Computed values

With r²SCAN, we obtain for CdZn3Se4 [P3m1] (remark: without LO-TO splitting) a maximum zone-center phonon frequency (no LO-TO splitting) of 236 cm^-1. With r²SCAN, we obtain for TaBSi<sub>2</sub> [P3m1] (remark: without LO-TO splitting) a maximum zone-center phonon frequency (no LO-TO splitting) of 507 cm^-1. With optB88-vdW, we obtain for cubic vanadium carbide (remark: without LO-TO splitting) a maximum zone-center phonon frequency (no LO-TO splitting) of 531 cm^-1. Calculations on Ti5MoC6 [C2/m] with GFN1-xTB (tight binding) (remark: without LO-TO splitting) yield a maximum zone-center phonon frequency (no LO-TO splitting) of 601 cm^-1.